First-principles data

Formula & Symmetry & Case & Theory & Remark & Result \\
\hline
O5 Ti1 W1 & Pmc2$_{1}$, no. 26 & +1.5% shear strain between [001] and [010] & DFT (PBE) & doubtful: the cell may not be fully relaxed & orientationally averaged effective hole mass (harmonic average) 1.736 mₑ \\
Ba3 O9 Ti2 Zr1 & Pmm2, no. 25 & - & PW91 & doubtful & orientationally averaged effective hole mass (harmonic average) 1.253 mₑ \\
Hf2 O10 Zr3 & I4/mmm, no. 139 & -0.5% biaxial strain in the (001) plane & DFT (PBE) & - & orientationally averaged effective hole mass (harmonic average) 0.743 mₑ; strain energy 1.186 meV/atom; mean in-plane normal stress in the tension-positive convention -3.046 GPa \\
La1 Na1 O6 Sn2 & Fm$\bar{3}$m, no. 225 & - & DFT (r2SCAN) & doubtful & orientationally averaged effective hole mass (harmonic average) 1.195 mₑ \\